Computed values

extra H atom at an interstitial site near the amorphous La2O3/amorphous SiO2 interface, amorphous SiO2 layer, 4.2 Å away from interface 1, bonded to 1 oxygen when the charge is +1 and to 1 silicon when it is -1
functional: DFT-r2SCAN
remark: one site in one model; not converged with the cell's size; its depth differs with its charge; the same calculation in HSE06 missed its lab check
transition level above valence band of amorphous La2O3 (+1/-1): 2.43 eV

COOH(ads) on Ru(0001) at a preadsorbed dmpd coverage of 1.3 nm⁻², 1.59 nm² cell, dmpd: 2,4-dimethylpentadienyl
functional: rev-vdW-DF2
remark: this method missed its lab check on clean surfaces; the clean surface's cell may differ in width
change in adsorption energy from the clean surface (positive if weaker): -0.05 eV

amorphous InGaZnO4 of low density (4.75 g/cm³), O atom (bonded to 2 In and 1 Zn; 2.68 Å from the defect) at an O vacancy (charge 0; the missing O was bonded to 2 In and 1 Ga; nearest metals In at 1.5 Å, Ga at 1.7 Å, Zn at 2.5 Å, In at 2.7 Å and Ga at 3.0 Å)
functional: DFT-r2SCAN
remark: not checked against measurements; a learned potential made the glass; includes a lasting rearrangement of the glass; with the core hole its sign may differ
initial-state O 1s binding-energy shift (relative to its element's mean in the defect-free film): -0.44 eV
initial-state O 1s binding-energy shift (relative to the same atom without the defect): 0.13 eV

monoclinic ZrO2 (P21/c), interstitial C, net spin 1 μB at charge -3 and 0 μB at charge -4, in a metastable form at charge -3
functional: DD-r2SCAN
remark: one charge is never the lowest (negative U); the same atoms are lower as another defect; such values missed their lab check
vertical emission energy if radiative (electron capture at charge -3): 0.74 eV
vertical photoionization energy (electron release from charge -4): 3.41 eV

Ta_Al defect at the Σ9 (221)[1-10] symmetric tilt GB in CsCl-type NiAl, 4.06 solute atoms/nm²
functional: LAK + Landauer transport
remark: the same calculation in r2SCAN missed its lab check on pure metals' clean boundaries; a lower structure may exist; may not be converged
specific resistance added to the clean boundary's: 0.33 fΩ m²
specific resistance: 1.51 fΩ m²
mean electron reflection probability: 61.4 %
Landauer conductance per area: 0.4076 ×10¹⁵ S/m²

Ti (titanium) (No. 194), free-standing 1.39 nm thick (0001) film, 6-layer slab at 300 K, current in the [11-20] direction, from site projections within atomic spheres
functional: DFT-r2SCAN
remark: magnetic here, unlike the bulk, perhaps spuriously; functionals differ widely on its moments
share of the ballistic conductance (layer 1 from the top): 16.6 %
share of the ballistic conductance (layer 2 from the top): 16.6 %
share of the ballistic conductance (layer 3 from the top): 16.8 %

the aqueous cleavage of the Si-N bond of Si(OH)3-NHSi(OH)3 (a cluster model of silicon nitride) by water (helped by NH3), 3 further explicit waters, etchant at 1 mol/L, associative path
functional: r2SCAN-D4/SMD//B3LYP-D4
remark: this method missed its lab check
Gibbs energy of the product complex relative to the separated reactants (25 °C): -34.6 kJ/mol

Ce-doped Zn2SnO4 (P4122) with 6.25% of the Sn sites substituted (7.7×10²⁰ cm⁻³), regularly spaced neutral dopants, constrained to the pristine r2SCAN cell, no SO coupling
functional: DFT-r2SCAN
remark: the same calculation in HSE06 missed its lab check
calculated change in the band gap on doping (between the host-like band edges): 0.099 eV